DFT results

Q: What does RPBE//rev-vdW-DF2 give for MoF5* + SiI3* → MoF4* + SiFI3* on tetragonal MoSi2(112) (Si termination) (remark: this method puts whole depositions too far uphill; an adsorbate has partly split)?
A: The ΔE of reaction with adsorbates at infinite separation is -0.58 eV.

Q: What does r²SCAN+rVV10//rev-vdW-DF2 give for the reaction CH* → C* + H* on Ni/Si-terminated NiSi(010) (axes b < a < c) (remark: not checked against measurements)?
A: The ΔE of reaction with adsorbates at infinite separation is 0.38 eV.

Q: What does r²SCAN+rVV10 give for the reaction WF6 → WF5* + F* at a full inhibitor layer of bis(dimethylamino)dimethylsilane (bound by SiMe2(NMe2)2 + H* → SiC4H12N* + C2H7N; 2.1 per nm²) on non-crystalline SiO<sub>2</sub> with 4.1 surface OH groups per square nanometer (supercell area of 1.45 nm²) (remark: not checked against measurements; a product has no bond to the surface, and might desorb; a surface atom is drawn up, over an unknown barrier; one patch of a glass that a learned potential made; the slab has a lower form)?
A: The adsorbed-product state energy with respect to the isolated reactants is -0.70 eV.

Task: estimate the optB88-vdW//rev-vdW-DF2 result for the reaction CHCCC* → CCC* + CH* on Al-terminated θ-CuAl2(001) (remark: not checked against measurements; the surface itself rearranges).
Answer: ΔE of reaction with adsorbates at infinite separation -0.06 eV

Task: estimate the rev-vdW-DF2//r²SCAN+rVV10 result for the etch step (*Si)2(*SiH)GeH + H(g) → (*Si)(*SiH)GeH2 + *Si• (H• breaking the Ge-Si back bond, from the Ge side; Ge in place of the reacting Si atom) on Si(100)-(2×1):H with one H on each dimer atom (cell area 1.18 nm²) (remark: not checked against measurements).
Answer: reaction energy from the separated reactants to the product -0.93 eV

Task: estimate the ωB97M-V//r²SCAN+rVV10 result for the reaction [C2H5O]* + MoO2Cl2 → Cl* + [C2H5O]MoO2Cl at a full inhibitor layer of ethanol (bound by EtOH + OH* → C2H5O* + H2O; 3.4 per nm²) on amorphous WO<sub>3</sub>, OH coverage 4.1 nm⁻² (native WOx model) (supercell area of 1.46 nm²) (remark: not checked against measurements; one patch of a glass that a learned potential made).
Answer: reaction energy from the separated reactants to the separated products 1.72 eV

Task: estimate the rev-vdW-DF2 result for the reaction Al(CH3)* → Al* + CH3* on Mo(321) (remark: this method puts whole depositions too far uphill).
Answer: ΔE of reaction with adsorbates at infinite separation -0.48 eV

Task: estimate the optB88-vdW//r²SCAN+rVV10 result for the reaction H2 → H* + H* on Cu2O(100) with 5.6 bridging OH per nm² (a model of copper's native oxide) (1.43 nm² cell) (remark: not checked against measurements).
Answer: adsorbed-product state energy with respect to the isolated reactants 0.14 eV

Q: What does optB88-vdW//rev-vdW-DF2 give for the decomposition of chemisorbed or physisorbed CoH(PF<sub>3</sub>) to surface-bound Co(PF<sub>3</sub>) and H on Al/Co-terminated CoAl(110) (remark: this method puts whole depositions too far uphill; a ligand is bound by another atom than usual; the program warned about an electronic state)?
A: The ΔE of reaction with adsorbates at infinite separation is -0.08 eV.

Task: estimate the r²SCAN+rVV10//rev-vdW-DF2 result for SiCl<sub>3</sub>N(C(CH<sub>3</sub>)(NCH<sub>3</sub>))(CH<sub>3</sub>)(a) fragmentation to SiCl<sub>2</sub>N(C(CH<sub>3</sub>)(NCH<sub>3</sub>))(CH<sub>3</sub>)(a) + Cl(a) on (011)-oriented IrSi with a terminating layer of Si (axes chosen so that b < a < c) (remark: not checked against measurements; a lower, chelated state may have been missed).
Answer: ΔE of reaction with adsorbates at infinite separation -2.21 eV

Q: What does rev-vdW-DF2 give for the elementary step cyclo[CCHCH(O)CHCHCH]* + O* -> cyclo[CCCH(O)CHCHCH]* + OH* on the Rh(211) surface (remark: not checked against measurements)?
A: The ΔE of reaction with adsorbates at infinite separation is -0.54 eV.

Task: estimate the r²SCAN+rVV10 result for the reaction O-H* + WF6 → O-WF5* + HF (first ligand exchange) on hydroxylated monoclinic HfO2(001), with 7.6 bridging OH per nm² (simulation cell of area 1.06 nm²) (remark: not checked against measurements; other bonds change too).
Answer: reaction energy from separated reactants to separated products -1.72 eV and reaction energy ΔE<sub>r</sub> before product desorption, referenced to the separated reactants -0.81 eV

Task: estimate the rev-vdW-DF2//r²SCAN+rVV10 result for the reaction MoO2Cl2 → MoO2Cl* + Cl* at a full inhibitor layer of 3-hexyne (bound by hexyne → C6H9* + ½ H2; 3.4 per nm²), less one molecule per cell, on clean Co(0001) (supercell area of 1.47 nm²) (remark: not checked against measurements; the reference layer relaxed to a lower form).
Answer: adsorbed-product state energy with respect to the isolated reactants -2.37 eV

Q: What does rev-vdW-DF2 give for the reaction AlH(Cp)* → AlH* + (Cp)* on Al-terminated γ-TiAl(110) (remark: this method puts whole depositions too far uphill)?
A: The ΔE of reaction with adsorbates at infinite separation is 0.25 eV.

Task: estimate the rev-vdW-DF2//r²SCAN+rVV10 result for the reaction [C2H3O2]* + MoCl5 → Cl* + [C2H3O2]MoCl4* at a full inhibitor layer of acetic acid (bound by AcOH + OH* → C2H3O2* + H2O; 5.7 per nm²), less one molecule per cell, on wurtzite CoO(0001) with 5.7 bridging OH per nm² (a model of cobalt's native oxide) (1.40 nm² cell) (remark: not checked against measurements; other bonds change too; this method nearly closes the oxide's gap).
Answer: adsorbed-product state energy with respect to the isolated reactants -0.71 eV

Q: What does optB88-vdW//rev-vdW-DF2 give for splitting of chemisorbed SiHF into adsorbed SiH and a fluorine adatom on Si-terminated NiSi<sub>2</sub>(111) (remark: not checked against measurements)?
A: The ΔE of reaction with adsorbates at infinite separation is -0.23 eV.

Q: What does optB88-vdW//r²SCAN+rVV10 give for the reaction Hf(NMe2)4 → C8H23HfN4* + H* (by C-H scission; Hf(NMe2)4 = tetrakis(dimethylamido)hafnium) at a full inhibitor layer of 1,2,4-triazole (bound by triazole → C2H3N3*; 3.8 per nm²), less one molecule per cell, on bare Ru(0001) (1.57 nm² cell) (remark: not checked against measurements)?
A: The adsorbed-product state energy with respect to the isolated reactants is -1.24 eV.

Q: What does r²SCAN+rVV10//rev-vdW-DF2 give for Cl transfer to the surface (SiH<sub>2</sub>Cl<sub>2</sub>* → SiH<sub>2</sub>Cl* + Cl*) on the Si-terminated C54-TiSi<sub>2</sub>(111) slab with a preadsorbed Si adlayer of 8.8 atoms nm⁻² (A = 1.36 nm²) (remark: not checked against measurements)?
A: The ΔE of reaction with adsorbates at infinite separation is -0.53 eV.

Task: estimate the r²SCAN on r²SCAN+rVV10 geometries result for the reaction Si-N + HF → Si-F + H-N of one molecule with one Si-N bond in vitreous Si<sub>2</sub>N<sub>2</sub>O (average of 3 typical bonds) (remark: the same calculation in r2SCAN+rVV10 missed its lab check on reaction energies; a learned potential made the glass; many such bonds gave no path; at some sites the attacked bond doesn't fully break).
Answer: energy of the product minus that of the free molecule plus the empty glass 0.36 eV

Q: What does optB88-vdW//r²SCAN+rVV10 give for the reaction Hf(OtBu)4 → C16H35HfO4* + H* (by C-H scission; Hf(OtBu)4 = tetrakis(tert-butoxo)hafnium) at a full inhibitor layer of trimethoxy(propyl)silane (bound by Si(nPr)(OMe)3 → SiC5H13O2* + CH2O* + ½ H2; 2.0 per nm²) on clean W(110) (supercell area of 1.48 nm²) (remark: not checked against measurements; the inhibitors move aside, over an unknown barrier)?
A: The adsorbed-product state energy with respect to the isolated reactants is -0.20 eV.

Q: What does HSE06-D3(BJ)//r²SCAN+rVV10 give for the reaction O-H* + Hf(MeCp)2Me(OMe) → O-Hf(MeCp)2Me* + MeOH (Hf(MeCp)2Me(OMe) = methoxo(methyl)bis(methylcyclopentadienyl)hafnium) on non-crystalline TiO<sub>2</sub> with 4.1 surface OH groups per square nanometer (supercell area of 1.46 nm²) (remark: not checked against measurements; one patch of a glass that a learned potential made)?
A: The adsorbed-product state energy with respect to the isolated reactants is -1.69 eV, the reaction energy from the separated reactants to the separated products is -1.50 eV and the gaseous product desorption energy is 0.18 eV.

Task: estimate the optB88-vdW//r²SCAN+rVV10 result for the reaction SiH4 → SiH3* + H* (opening one of the surface's Si-Ge bonds) on Cl-terminated Si<sub>0.5</sub>Ge<sub>0.5</sub>(100)-(2×1) (one Cl per dimer atom) (supercell area of 1.22 nm²) (remark: not checked against measurements; one random arrangement of the alloy).
Answer: adsorbed-product state energy with respect to the isolated reactants 0.33 eV

Task: estimate the r²SCAN+rVV10//rev-vdW-DF2 result for the reaction Nb(CH3)3* → Nb(CH3)2* + CH3* on Si-terminated NbSi2(10-12) (remark: this method puts whole depositions too far uphill; the surface itself rearranges; a bond is so stretched that an adsorbate may be little more than its pieces).
Answer: ΔE of reaction with adsorbates at infinite separation -0.85 eV

Task: estimate the HSE06-D3(BJ)//r²SCAN+rVV10 result for the reaction Ru(tmm)(CO)3 → Ru(tmm)(CO)2* + CO (Ru(tmm)(CO)3 = tricarbonyl(trimethylenemethane)ruthenium) at a full inhibitor layer of butanethiol (bound by BuSH + OH* → C4H9S* + H2O; 3.0 per nm²), less one molecule per cell, on hydroxylated monoclinic ZrO2(-111), with 4.5 bridging OH per nm² (1.33 nm² cell) (remark: not checked against measurements; other bonds change too).
Answer: adsorbed-product state energy with respect to the isolated reactants 0.07 eV and reaction energy from the separated reactants to the separated products 0.39 eV

Q: What does r²SCAN+rVV10//rev-vdW-DF2 give for SiHCl* ⟶ SiCl* + H* at the Si-terminated (011) facet of RhSi (MnP structure type, lattice constants b < a < c) (remark: not checked against measurements)?
A: The ΔE of reaction with adsorbates at infinite separation is 0.09 eV.

Q: What does optB88-vdW//rev-vdW-DF2 give for the formation of Al(CH<sub>3</sub>)* and CH<sub>3</sub>CH(CH<sub>2</sub>)CH<sub>3</sub>* from Al(CH<sub>3</sub>CH(CH<sub>2</sub>)CH<sub>3</sub>)(CH<sub>3</sub>)* on the Al<sub>3</sub>Ti(110) surface terminated by aluminum (remark: this method puts whole depositions too far uphill)?
A: The ΔE of reaction with adsorbates at infinite separation is 0.03 eV.

Q: What does optB88-vdW//rev-vdW-DF2 give for the reaction AlHI* → AlH* + I* on Al/Ir-terminated IrAl(110) (remark: this method puts whole depositions too far uphill; a bond is so stretched that an adsorbate may be little more than its pieces)?
A: The ΔE of reaction with adsorbates at infinite separation is 0.21 eV.

Task: estimate the r²SCAN+rVV10//rev-vdW-DF2 result for the reaction Sc(N(CH3)2)2* + H* → Sc(N(CH3)2)* + HN(CH3)2* on Al/Sc-terminated Al3Sc(111) (remark: this method puts whole depositions too far uphill).
Answer: ΔE of reaction with adsorbates at infinite separation 0.72 eV

Task: estimate the optB88-vdW//rev-vdW-DF2 result for the reaction W(N(CH3)2)2* + H* → W(N(CH3)2)* + HN(CH3)2* on Si-terminated tetragonal WSi2(112) (remark: this method puts whole depositions too far uphill).
Answer: ΔE of reaction with adsorbates at infinite separation 0.47 eV

Q: What does RPBE//rev-vdW-DF2 give for the reaction Mo(C6H6)* → Mo(cyclo[CCHCHCHCHCH])* + H* on Mo/N-terminated β-Mo2N(001) (remark: this method puts whole depositions too far uphill)?
A: The ΔE of reaction with adsorbates at infinite separation is 0.32 eV.

Task: estimate the r²SCAN+rVV10//rev-vdW-DF2 result for the decomposition of chemisorbed or physisorbed AlClF to surface-bound AlF and Cl on Al/Rh-terminated RhAl(110) (remark: this method puts whole depositions too far uphill).
Answer: ΔE of reaction with adsorbates at infinite separation -0.03 eV

Q: What does r²SCAN on r²SCAN+rVV10 geometries give for the reaction Si-H + HF → Si-F + H2 of one molecule with one Si-H bond in Si<sub>46</sub>N<sub>32</sub>C<sub>26</sub>H<sub>28</sub> model of a-SiCN:H at 21 at% H (at one 1.49 Å bond picked as typical, with the attacked Si bonded to H at 1.49, N at 1.81, C at 1.94 and C at 2.13 Å, and the leaving H to 1 Si) (remark: the same calculation in r2SCAN+rVV10 missed its lab check on reaction energies; the glass is a bond-switching model; this glass's gap and easiest reactions may be those of defects)?
A: The reaction energy (relative to the gas-phase molecule and pristine glass, by-product in the gas phase, negative if exothermic) is -1.47 eV.